Calculated properties

With r²SCAN+rVV10 with HSE06 band edges, we obtain for a monoclinic AlNbO₄(001)/cubic SrTiO₃(100) stack a valence offset (film less substrate) of -0.433 eV and a conduction offset (film less substrate) of 1.35 eV.
Calculations on orthorhombic MgGeN₂(100) on orthorhombic CaNb₂O₄(011) with r²SCAN+rVV10 yield a work of separation of 2.37 J/m² and a shortest distance across of 2.02 Å.
With r²SCAN+rVV10, we obtain for trigonal SnSe₂(0001) on trigonal La₂O₃(0001) a work of separation of 0.419 J/m², a shortest distance across of 3.38 Å and an interface dipole of -0.0296 eV.
With r²SCAN+rVV10, we obtain for orthorhombic MoP₂(010) on tetragonal NiF₂(110) a shortest distance across of 2.80 Å and an interface dipole of -0.633 eV.
With r²SCAN+rVV10, we obtain for pyrite-type PtAs₂(100) on orthorhombic FeSe₂(101) a work of separation of 1.70 J/m², a shortest distance across of 2.38 Å and an interface dipole of 0.496 eV.
With r²SCAN+rVV10 with HSE06 band edges, we obtain for 1L-CdBr₂/1L-PbBi₂Te₄ (remark: this method failed a lab check: barrier for holes) a hole barrier from the lower sheet into the upper of 2.33 eV.
With r²SCAN with hybrid band edges, we obtain for a-Si₀.₇Ta₀.₃O₁.₈₄N₀.₂ in contact with GaN (remark: a learned potential made the glass; this method failed a lab check: barrier for electrons) an electron barrier of 2.35 eV.
With HSE06 + spin-orbit coupling, we obtain for Zn0.0625Cd0.9375S/In0.9375Ga0.0625As0.875P0.125 on Hg0.5Cd0.5S(110) a hole barrier from the first layer into the second of -1.45 eV, a calculated first layer's gap of 2.08 eV and a calculated second layer's gap of 0.501 eV.